initially clean Al(110) with 8.9 Br atoms added per nm², recoil ejection of Br from the surface, kick along the outward normal to the Br atom, which has 1 Br-Al bond to the surface and is outermost, 0.90 nm² cell at 0 K by r²SCAN molecular dynamics (remark: this method missed its lab check on differences between elements' cohesive energies) => critical recoil energy for the Br to be ejected as Br3Al 2.64 eV